LDA + Landauer transport predicts that the Mn-doped Σ11(332)[1-10] symmetric tilt grain boundary in bcc Mo (substitutional (Mo replaced), solute loading 4.3 atoms per nm²) (remark: the same calculation in r2SCAN missed its lab check on pure metals' clean boundaries; what a magnetic solute adds depends strongly on the functional; the functionals differ on the solute's moment; may not be converged; its magnetic state is unsure) has a specific resistance of one spin channel alone (spin up) of 1.57 fΩ m² and a specific resistance of one spin channel alone (spin down) of 1.57 fΩ m².
r²SCAN + Landauer transport gives manganese at a coherent Σ3 (111)[1-10] twin boundary in face-centered cubic iridium (substitutional (Ir replaced), solute loading 1.3 atoms per nm²) (remark: this method missed its lab check on pure metals' clean boundaries; what a magnetic solute adds depends strongly on the functional; may not be converged) a specific resistance of one spin channel alone (spin up) of 0.328 fΩ m² and a specific resistance of one spin channel alone (spin down) of 0.394 fΩ m².
LDA + Landauer transport gives cobalt replacing nickel at a Σ9 (221)/[1-10] symmetrical tilt grain boundary in NiAl with the CsCl structure (with 4.06 solute atoms per square nanometre) (remark: the same calculation in r2SCAN missed its lab check on pure metals' clean boundaries; a lower structure may exist; the solute hardly binds there; the solute's site lies off the boundary plane; what a magnetic solute adds depends strongly on the functional; the functionals differ on the solute's moment; may not be converged; its magnetic state is unsure) a specific resistance of one spin channel alone (spin up) of 2.10 fΩ m² and a specific resistance of one spin channel alone (spin down) of 2.10 fΩ m².
r²SCAN + Landauer transport gives the fcc Rh(111) / about 10 Å of melt-quenched Ti2ON / fcc Rh(111) junction (the lowest in energy of 3 small samples, listed from the bottom up, close-packed rows parallel, the two leads aligned) (remark: this method missed its lab check on sharp joins of pure metals; a learned potential made the glass) a specific resistance of one spin channel alone (spin up) of 11.1 fΩ m² and a specific resistance of one spin channel alone (spin down) of 12.3 fΩ m².
LDA + Landauer transport gives Mo substituting for Ni at the (101) twin boundary in MnP-type NiSi (0.99 solute atoms per nm²) (remark: the same calculation in r2SCAN missed its lab check on pure metals' clean boundaries; a lower structure may exist; what a magnetic solute adds depends strongly on the functional; the functionals differ on the solute's moment; may not be converged; its magnetic state is unsure) a specific resistance of one spin channel alone (spin up) of 3.40 fΩ m² and a specific resistance of one spin channel alone (spin down) of 3.40 fΩ m².
r²SCAN + Landauer transport predicts that Mn replacing Si at the Σ = 3 (112)[1-10] symmetrical tilt grain boundary in C1 (fluorite) CoSi2 (with 2.89 solute atoms per square nanometre) (remark: this method missed its lab check on pure metals' clean boundaries; what a magnetic solute adds depends strongly on the functional; may not be converged) has a specific resistance of one spin channel alone (spin up) of 4.16 fΩ m² and a specific resistance of one spin channel alone (spin down) of 3.92 fΩ m².